Simulation summary

Formula  Space group  System  Method  Remark  Result
tin(IV) fluoride  I4/mmm  O_{F} (1-fold site), 5% O doping, +0.8% biaxial strain in the (001) plane  DFT (LDA)  -  net spin magnetic moment per cell 1 Bohr magnetons
ordered GaSe0.5S0.5  P-6m2  Cd_{Ga} (next to 1 Ga and 3 Se), 1 out of 16  BLYP+D3  doubtful: the moment doesn't fit the electron count, so bands are partly filled on this k-mesh  net spin magnetic moment per cell 0.521 Bohr magnetons; largest local magnetic moment (spin contribution) 0.044 Bohr magnetons
Ag3CuI4  P-43m  neutral H_{i}, 32-site supercell  DFT-PBE  doubtful: the moment doesn't fit the electron count, so bands are partly filled on this k-mesh  net spin magnetic moment per cell 0.838 Bohr magnetons; largest local magnetic moment (spin contribution) 0.101 Bohr magnetons
In2Ga2Se3Te  P3m1  Sb substituting for Se (site 1 of 3), 1 in 12  DFT (LDA)  doubtful  net spin magnetic moment per cell 0.207 Bohr magnetons; largest local magnetic moment (spin contribution) 0.099 Bohr magnetons
rutile germanium dioxide  -  Fe_{Ge}, Fe doping level: 25%  DFT-PBEsol  -  net spin magnetic moment per cell 2.009 Bohr magnetons; largest local magnetic moment (spin contribution) 1.491 Bohr magnetons
Ba2CaMoO6  I4/m  La_{Ba}, 1 out of 6  DFT-PBE  doubtful: the moment doesn't fit the electron count, so bands are partly filled on this k-mesh  net spin magnetic moment per cell 0.622 Bohr magnetons; largest local magnetic moment (spin contribution) 0.122 Bohr magnetons
orthorhombic iron disulfide  -  Sb_{S}, 1 out of 16  DFT-PBE  -  net spin magnetic moment per cell 0.924 Bohr magnetons; largest local magnetic moment (spin contribution) 0.245 Bohr magnetons
AlBNP  P3m1  neutral B_{P}, biaxial ε_∥ = -1%, (0001) plane in the ordered lattice's basis, cell size 36 atoms  DFT-PBEsol  doubtful  net spin magnetic moment per cell 0.218 Bohr magnetons; largest local magnetic moment (spin contribution) 0.026 Bohr magnetons